When substitutional Si on the vanadium site in LaBiV<sub>2</sub>O<sub>8</sub> (I-4m2, no. 119) is calculated with r²SCAN, against HSE06's band edges, the deepest defect energy level (above the VBM or below the CBM, whichever is closer) is 1.05 eV, the defect acceptor level above the valence band edge is 1.05 eV, the classical carrier capture barrier ΔE<sub>b</sub> is 0.67 eV and the acceptor-related emission peak energy is 1.97 eV. We ran r²SCAN+rVV10 on Ga<sub>2</sub>SnTe (I-42d, no. 122) and found that its formation energy is -0.17 eV atom⁻¹. We ran r²SCAN0 on Bi<sub>11</sub>MnF<sub>36</sub> (C2, no. 5) and found that its formation energy is -2.60 eV atom⁻¹. We ran r²SCAN+rVV10 on SiTe (P-3m1, no. 164) and found that its ρ is 4.73 g cm⁻³, its E<sub>hull</sub> (compound itself excluded from the hull) is 453 meV/atom, its crystal binding energy relative to isolated atoms is 3.29 eV atom⁻¹ and its D(E<sub>F</sub>) is 0.56 per eV per atom. We ran Boltzmann equation in r²SCAN on orthorhombic Sr<sub>2</sub>Si (Pnma, no. 62) (temperature: 300) and found that its Tr(κ<sub>L</sub>)/3 at room temperature from DFT (r2SCAN) and the Boltzmann transport equation is 1.52 W/m·K, its minimum principal component of κ<sub>ph</sub>(300 K) from the BTE at the r²SCAN level is 1.39 W/m·K, its ratio of maximum to minimum directional lattice thermal conductivity at room temperature from the Boltzmann transport equation with the r2SCAN functional is 1.19, its average phonon linewidth-to-frequency ratio at room temperature from the Boltzmann transport equation with r2SCAN is 2.20 % and its coherence fraction κ<sub>C</sub>/(κ<sub>P</sub> + κ<sub>C</sub>) at room temperature from r2SCAN BTE calculations is 8.79 %. When Cs3CdTe3 (C2/m) is calculated with PBEsol, the weighted surface energy of the Wulff shape is 0.11 J m-2, the largest {hkl} Wulff area fraction is 49 %, the flatness of the crystal's equilibrium form is 1.63, the degree of elongation of the equilibrium particle shape is 1.42, the ECS sphericity is 0.80 and the formation energy E<sub>f</sub> of 5 nm NPs is -0.796 eV atom⁻¹. When Mg<sub>2</sub>SeS (I-42d, no. 122) is calculated with r2SCAN, the bulk elastic modulus is 55 GPa. We ran PBEsol on L12 YPd<sub>3</sub> and found that its ρ is 10.15 g cm⁻³, its E<sub>hull</sub> (compound itself excluded from the hull) is -108 meV/atom and its D(E<sub>F</sub>) is 0.52 per eV per atom. When Fe4Ni (Fmmm) is calculated with r²SCAN+rVV10, the ρ is 8.22 g cm⁻³, the E<sub>hull</sub> (compound itself excluded from the hull) is 36 meV/atom, the crystal binding energy relative to isolated atoms is 4.94 eV atom⁻¹ and the D(E<sub>F</sub>) is 0.76 per eV per atom. We ran r2SCAN on Zn<sub>2</sub>InSbO<sub>6</sub> (R3, no. 146) and found that its magnetic moment is 0.00 Bohr magnetons per atom. We ran r2SCAN on UPt<sub>3</sub> (P6<sub>3</sub>/mmc, no. 194) and found that its ρ is 19.17 g cm⁻³, its E<sub>hull</sub> (compound itself excluded from the hull) is -67 meV/atom, its crystal binding energy relative to isolated atoms is 6.51 eV atom⁻¹ and its D(E<sub>F</sub>) is 1.11 per eV per atom. When it is measured, the density is 19.4 g/cm³ (hexagonal). When Cd3(BO3)2 (P-1) is calculated with HSE06, the calculated E<sub>g</sub> is 3.39 eV. We ran r²SCAN+rVV10 on a (111)-oriented surface of Li<sub>2</sub>CuGe (F-43m, no. 216) and found that its γ<sub>surf</sub> is 0.83 J m-2. When Ta<sub>24</sub>W<sub>7</sub>Ge (Fm-3m, no. 225) is calculated with r2SCAN, the calculated E<sub>g</sub> is 0.00 eV. We ran r²SCAN+rVV10 on Zr<sub>3</sub>TiO<sub>8</sub> (I-42m, no. 121) and found that its degree of elongation of the equilibrium particle shape is 1, its flatness of the crystal's equilibrium form is 1.079, its largest {hkl} Wulff area fraction is 35 %, its weighted surface energy of the Wulff shape is 1.64 J m-2, its formation energy E<sub>f</sub> of 5 nm NPs is -3.540 eV atom⁻¹ and its ECS sphericity is 0.96. When the (001) surface of BiIn2S4 (Imma) is calculated with r²SCAN+rVV10, the γ<sub>surf</sub> is 0.28 J m-2.